{"formula": "Ia-3 phase of In2O3 with rhenium incorporated at 3.12% of its indium sites (9.5×10²⁰ dopants per cm³)", "case": "periodic array of neutral dopants, site beside 6 O, at the undoped r2SCAN lattice, site symmetry -3, no spin-orbit coupling", "xc": "TASK on r²SCAN geometries", "remark": "the same calculation in HSE06 missed its lab check", "Fermi energy referenced to the VBM [eV]": 3.794, "increase in the optical absorption threshold energy [eV]": 1.134, "electron optical mass [m_e]": 0.410, "bare free-carrier plasmon energy [eV]": 1.79}
{"formula": "InAlP2 (P-4m2) with 3.12% of the P sites occupied by S (6.8×10²⁰ cm⁻³)", "case": "ordered alloy, periodic array of neutral dopants, at the undoped r2SCAN lattice, no spin-orbit coupling", "xc": "LAK on r²SCAN geometries", "remark": "the same calculation in HSE06 missed its lab check; the sampled k-points may miss some valleys", "Fermi energy referenced to the VBM [eV]": 2.564, "electron optical mass [m_e]": 0.473, "bare free-carrier plasmon energy [eV]": 1.41}
{"formula": "β-Ga2O3 (space group C2/m) doped with 1.6×10²¹ cm⁻³ Re (4.17% substitution on the Ga sublattice)", "case": "periodic array of neutral dopants, site beside 6 O, at the undoped r2SCAN lattice, site symmetry m, no spin-orbit coupling", "xc": "LAK on r²SCAN geometries", "remark": "the same calculation in HSE06 missed its lab check; dopant states pin the Fermi level, so the carrier count is an estimate", "Fermi energy referenced to the VBM [eV]": 3.901, "increase in the optical absorption threshold energy [eV]": 0.654}